Computed values

SrCa2Zn2Ga2 (R-3m)
functional: r2SCAN meta-GGA
average net Bader charge per Sr atom: 1.38 e
average net Bader charge per Ca atom: 1.27 e
average net Bader charge per Zn atom: -0.63 e
average net Bader charge per Ga atom: -1.33 e

Pt12Ni6Mn (R-3)
functional: r2SCAN meta-GGA
average net Bader charge per Mn atom: 1.10 e
average net Bader charge per Ni atom: 0.45 e
average net Bader charge per Pt atom: -0.32 e